Simulation summary

When a C atom (in C13H17HfO; bonded to H, 2 C and Hf; one of 8 alike) of the adsorbed product of the step Si-H* + Hf(MeCp)2Me(OMe) → Si-Hf(MeCp)2(OMe)* + CH4 on Si(100)-(2×1), with one H on each dimer atom (coverage 0.85 per nm²) is calculated with r2SCAN on r2SCAN+rVV10 geometries (remark: the product may have lower forms), the ground-state q_Bader(C) is -0.13 e, the final-state Bader charge of C, including the core-hole charge is -1.28 e, the adsorbate's uptake of Bader electrons in response to core ionisation (overstates the charge transfer) is 0.22 and the range of initial-state C 1s core-level shifts among like atoms (max − min) is 0.31 eV. When a C atom (bonded to O and W, and to O of the surface) of intact adsorbed W(CO)6 on bare, unpassivated amorphous InGaZnO4 (coverage 0.86 per nm²) is calculated with r2SCAN on r2SCAN+rVV10 geometries (remark: one small patch, and a learned potential made the glass; a bond of the surface opens), the ground-state q_Bader(C) is 1.28 e. When a C atom (bonded to 3 H and Si; C-Si 1.87 Å; one of 3 alike) of intact adsorbed SiMe4 on Ru(0001)-(2×2) with 0.25 ML of O in hcp sites (coverage 0.99 per nm²) is calculated with r2SCAN on r2SCAN+rVV10 geometries (remark: the hole is probably overscreened in this small cell), the final-state Bader charge of C, including the core-hole charge is -1.40 e and the adsorbate's uptake of Bader electrons in response to core ionisation (overstates the charge transfer) is 0.22. When a C atom (bonded to N, and to 3 Cu of the surface) of intact adsorbed CN on bare Cu(111) (coverage 1.14 per nm²) is calculated with r2SCAN on r2SCAN+rVV10 geometries, the ground-state q_Bader(C) is 0.52 e, the final-state Bader charge of C, including the core-hole charge is -0.41 e and the adsorbate's uptake of Bader electrons in response to core ionisation (overstates the charge transfer) is 0.79. We ran r2SCAN on r2SCAN+rVV10 geometries on a C atom (in C2H6ClSi; bonded to 3 H and Si; one of 2 alike) of reacted SiMe2Cl2 (split into C2H6ClSi (on Al and Ni) and Cl (on Al and Ni)) on bare NiAl (110) substrate (coverage 1.08 per nm²) (remark: other products may be lower) and found that its ground-state q_Bader(C) is -0.78 e, its final-state Bader charge of C, including the core-hole charge is -1.41 e and its adsorbate's uptake of Bader electrons in response to core ionisation (overstates the charge transfer) is 0.60. We ran r2SCAN on r2SCAN+rVV10 geometries on a C atom (bonded to 3 H and O) of gaseous methoxo(methyl)bis(methylcyclopentadienyl)hafnium (Hf(MeCp)2Me(OMe)) (isolated molecule) and found that its ground-state q_Bader(C) is 0.57 e and its final-state Bader charge of C, including the core-hole charge is -0.53 e. When a C atom (bonded to 3 H and C; one of 3 alike) of intact adsorbed AlEt3 on Ir(111)-(2×2)-O (θ = 1/4, fcc sites) (coverage 0.98 per nm²) is calculated with r2SCAN on r2SCAN+rVV10 geometries (remark: at best metastable, as a reacted form is lower), the ground-state q_Bader(C) is 0.01 e, the final-state Bader charge of C, including the core-hole charge is -1.10 e and the adsorbate's uptake of Bader electrons in response to core ionisation (overstates the charge transfer) is 0.50. When a C atom (in C5HF6O2; bonded to 3 F and C; C-F 1.32 to 1.38 Å, C-C 1.53 Å) of reacted hexafluoroacetylacetone (enol) (split into C5HF6O2 (on Hf) and H (on O)) on clean monoclinic HfO2(-111) slab (coverage 0.76 per nm²) is calculated with r2SCAN on r2SCAN+rVV10 geometries (remark: other products may be lower), the ground-state q_Bader(C) is 1.80 e. When a C atom (in C12H30HfN3; bonded to 2 H, N and C; one of 6 alike) of the adsorbed product of the step O-H* + Hf(NEt2)4 → O-Hf(NEt2)3* + HNEt2 on hydroxylated α-Al2O3(0001) surface with 15.3 bridging OH groups per nm² (coverage 0.73 per nm²) is calculated with r2SCAN on r2SCAN+rVV10 geometries (remark: the product may have lower forms), the ground-state q_Bader(C) is 0.33 e, the final-state Bader charge of C, including the core-hole charge is -0.74 e, the adsorbate's uptake of Bader electrons in response to core ionisation (overstates the charge transfer) is 0.13 and the range of initial-state C 1s core-level shifts among like atoms (max − min) is 0.39 eV. We ran r²SCAN on a N–C defect pair (N_{i}–C_{i}) in 4H-SiC (4H polytype, charge +1, on the Si site with 4 C at 1.89 to 1.90 Å and the C site with 4 Si at 1.88 to 1.90 Å) and found that its ⟨q_Bader⟩ over 2 C atoms at 2.7 Å from the defect centre is -2.77 e, its ⟨q_Bader⟩ over 2 C atoms at 3.1 Å from the defect centre is -2.70 e, its Bader charge on a single C atom at 3.2 Å from the defect centre is -2.72 e, its ⟨q_Bader⟩ over 2 Si atoms at 3.2 Å from the defect centre is 2.75 e, its ⟨q_Bader⟩ over 2 C atoms at 3.5 Å from the defect centre is -2.74 e and its Bader charge on a single Si atom at 3.9 Å from the defect centre is 2.73 e. We ran r2SCAN on r2SCAN+rVV10 geometries on a C atom (in C8H22HfN3; bonded to 2 H, N and C; one of 4 alike) of the adsorbed product of the step O-Hf(NEt2)3* + NH3 → O-Hf(NH2)(NEt2)2* + HNEt2 (earlier: Hf(NEt2)4 binds at O-H and loses NEt2 as HNEt2) on (101) surface of α-cristobalite SiO2 with a single-silanol density of 4.9 nm⁻² (coverage 0.61 per nm²) (remark: the product may have lower forms) and found that its ground-state q_Bader(C) is 0.42 e, its final-state Bader charge of C, including the core-hole charge is -0.71 e, its adsorbate's uptake of Bader electrons in response to core ionisation (overstates the charge transfer) is 0.09 and its range of initial-state C 1s core-level shifts among like atoms (max − min) is 0.35 eV. We ran r²SCAN on a C–C defect pair (C_{Si}–C_{Si}) in β-Si3N4 (charge -2, atom: C with 3 N at 1.45 to 1.50 Å and 1 C at 1.54 Å, part of the defect) and found that its C Bader charge q (ground state) is 1.04 e. When a C atom (bonded to 3 H and S) of intact adsorbed MeSH on bare Co(0001) surface (coverage 1.19 per nm²) is calculated with r2SCAN on r2SCAN+rVV10 geometries (remark: at best metastable, as a reacted form is lower), the ground-state q_Bader(C) is -0.14 e, the final-state Bader charge of C, including the core-hole charge is -1.12 e and the adsorbate's uptake of Bader electrons in response to core ionisation (overstates the charge transfer) is 0.68. We ran r2SCAN on r2SCAN+rVV10 geometries on a C atom (bonded to 3 H and Si; one of 3 alike) of intact adsorbed SiMe3(OEt) on bare Mo(110) (coverage 0.89 per nm²) and found that its ground-state q_Bader(C) is -0.76 e and its range of initial-state C 1s core-level shifts among like atoms (max − min) is 0.38 eV. We ran r²SCAN on a C interstitial in Ni3Si (nickel silicide) (Pm-3m, no. 221) (most stable site, C next to 6 Ni) and found that its Bader charge on C is -0.77 e and its volume of the C atom's Bader basin is 6.4 Å³. We ran r2SCAN on r2SCAN+rVV10 geometries on a C atom (in C3H9Si; bonded to 3 H and Si; one of 3 alike) of the adsorbed product of the step SiMe3Cl → SiMe3* + Cl* on bare TiN (100) substrate (coverage 0.86 per nm²) (remark: the product may have lower forms) and found that its ground-state q_Bader(C) is -0.76 e, its final-state Bader charge of C, including the core-hole charge is -1.45 e, its adsorbate's uptake of Bader electrons in response to core ionisation (overstates the charge transfer) is 0.44 and its range of initial-state C 1s core-level shifts among like atoms (max − min) is 0.11 eV.